Simulation summary

dissociation of adsorbed SiH₃Cl into adsorbed SiH₂Cl and H on the Si-terminated C54-TiSi₂(111) surface precovered with 3.7 N(CH₃)₂/nm², surface cell area 1.36 nm²
functional: rev-vdW-DF2
remark: this method missed its lab check on clean surfaces' barriers; the layer rearranges into a higher form than its reference, and a lower one may exist; no saddle, as the path falls straight to the products
energy at the proposed path's maximum minus that of the non-interacting adsorbed products: 0.27 eV

H₂O₂* → 2 OH* on CH₂CHCH₂-precovered Mo(110) (2.7 CH₂CHCH₂/nm²), surface cell area 1.12 nm²
functional: optB88-vdW//rev-vdW-DF2
remark: the same calculation in rev-vdW-DF2 missed its lab check on clean surfaces' barriers; no saddle, as the path falls straight to the products; a reactant or product has no intact minimum
energy at the proposed path's maximum minus that of the non-interacting adsorbed products: 5.18 eV
highest energy on the proposed pathway, relative to the vapor-phase reactant: -0.81 eV

BH₃* dissociation to BH₂* + H* on B/Ir(211) with 3.7 B atoms/nm², surface cell area 1.09 nm²
functional: RPBE//rev-vdW-DF2
remark: an adsorbed state may be short-lived; no saddle was found on the path; the top lies below the separated reactants or products
energy at the proposed path's maximum minus that of the non-interacting adsorbed products: -0.02 eV

reaction Si₃H₈* → SiH₃SiH₂* + SiH₃* on Co/Si-terminated CoSi(100) precovered with 8.5 Cl per nm², surface cell area 1.17 nm²
functional: RPBE//rev-vdW-DF2
remark: the surface itself rearranges; the layer rearranges into a higher form than its reference, and a lower one may exist; no saddle, and the path may rise further; the top lies below the separated reactants or products
energy at the proposed path's maximum minus that of the non-interacting adsorbed products: -0.09 eV

Si₂H₆* dissociation to SiH₃SiH₂* + H* on the (101̄2) face of Si-terminated NbSi₂ carrying 7.8 CH₃O per nm², surface cell area 1.53 nm²
functional: r²SCAN+rVV10//rev-vdW-DF2
remark: the same calculation in rev-vdW-DF2 missed its lab check on clean surfaces' barriers; the surface itself rearranges; an adsorbed state may be short-lived; the barrier may be far too high, as the top wasn't joined to the reactant; no saddle, as the path falls straight to the products
energy at the proposed path's maximum minus that of the non-interacting adsorbed products: 0.44 eV

elementary step H₂* → 2H* on Ru(0001) in the presence of 5.9 C₂H₅* per nm², surface cell area 1.02 nm²
functional: r²SCAN+rVV10//rev-vdW-DF2
remark: the same calculation in rev-vdW-DF2 missed its lab check on clean surfaces' barriers; no saddle, as the path falls straight to the products; the top lies below the separated reactants or products
energy at the proposed path's maximum minus that of the non-interacting adsorbed products: 1.15 eV